We ran HSE on the NiV5 (010) surface [Cmmm, orthorhombic] (d_slab = 18.1 Å) and found that its DOS within ~0.2 eV of E_F is 0.808 states/eV per atom. When a (10-10) thin film of Au3Rh2Y3 (ca. 12 Å thick, in the ordered crystal's own setting) is calculated with r²SCAN, the DOS within ~0.2 eV of E_F is 0.420 states/eV per atom. We ran r²SCAN on VRh2Ga [P4/mmm] and found that its DOS within ~0.2 eV of E_F is 0.627 states/eV per atom and its ⟨v_F⟩ is 4.707 10⁵ m/s. We ran r²SCAN on the AlGa2InIrCa (001) surface [Pmma, orthorhombic] (d_slab = 7.1 Å) and found that its DOS within ~0.2 eV of E_F is 0.758 states/eV per atom. We ran SOGGA on the (100) surface of Ba3Pt7Ga2 [C2/m] (4.6 Å film) and found that its DOS within ~0.2 eV of E_F is 0.379 states/eV per atom. We ran mTASK on Al5Ag4 [P-1, triclinic] and found that its DOS within ~0.2 eV of E_F is 0.259 states/eV per atom. We ran HSE on PdFeP [P4/nmm, tetragonal] and found that its DOS within ~0.2 eV of E_F is 0.483 states/eV per atom. When the NiCo (001) surface [C2/m, monoclinic] (d_slab = 7.5 Å) is calculated with GGA-PBEsol, the DOS within ~0.2 eV of E_F is 1.235 states/eV per atom, the spin polarization near E_F is -74.74 % and the maximum spin magnetic moment on a single atom is 1.732 μB. When the Y3C (11-20) surface [R-3m, rhombohedral] (d_slab = 5.3 Å) is calculated with GGA-PBEsol, the DOS within ~0.2 eV of E_F is 1.293 states/eV per atom. We ran HSE06+D3(BJ) on a freestanding sheet of ReMo4S8Se2 [Cm, monoclinic] (2L) (remark: doubtful: the average over energy may be far from the value at the Fermi level itself, and can even change the other way) and found that its DOS within ~0.2 eV of E_F is 0.300 states/eV per atom. When the PtYbGe (010) surface [Pnma, orthorhombic] (d_slab = 4.4 Å) is calculated with r²SCAN (remark: doubtful), the DOS within ~0.2 eV of E_F is 2.845 states/eV per atom. When the AlIn5 (010) surface [Cmmm, orthorhombic] (d_slab = 13.2 Å) is calculated with HSE (remark: doubtful), the DOS within ~0.2 eV of E_F is 0.375 states/eV per atom.